Simulation summary

Al1 As1 S1 Zn1 (R3m, #160) was studied in r2SCAN, averaged at 300 K, over all directions, where its mean hole mass equals 0.54 mₑ.
Within HSE06, Pt5 S6 Tl2 (P21/c, #14) is found to have a calculated least direct gap of 1.91 eV and a calculated band gap with spin-orbit coupling of 1.50 eV.
Within r2SCAN, the (111) surface of Ho3Cu7Si4 (C2/m) is found to have a work function of 3.52 eV.
In1 Sb1 Te3 (R3m, #160) was studied in r2SCAN+rVV10, where its volume equals 32.3 Å³/atom.
Within r2SCAN, the (10-12) surface of Sc3Zr2Sb3 (P63/mcm) is found to have a surface energy of 1.22 J/m2.
Within RPBE, the (110) surface of Fe2TiSi (Fm-3m) is found to have an adsorption energy of N by RPBE of -1.62 eV.
Within RPA, on RPBE's structures, Ba5 Ga5 Pb1(0001) (P-6m2, #187) is found to have an adsorption energy of CO in the RPA of -0.39 eV.
Au1 Ti6 Zn1 (Pm-3, #200) was studied in r2SCAN+rVV10, where its bulk modulus equals 133 GPa.
The (100) surface of antiperovskite Sc3InN (Pm-3m) was studied in r2SCAN (remark: on the Sc2N side of (100), with the saddle 1.80 eV below the gas), where its barrier to splitting gaseous N2 in r2SCAN equals 0.00 eV.
LaSi (Cmcm) was studied in r2SCAN, where its bulk modulus equals 71 GPa.
Within r2SCAN, CdGaSbTe (R3m) is found to have a density of 5.62 g/cm³, an energy above competing phases of 44 meV/atom and a cohesive energy of 2.54 eV/atom.
As16 In15 Nb1 (I-43m, #217) was studied in HSE06, where its calculated band gap equals 0.38 eV.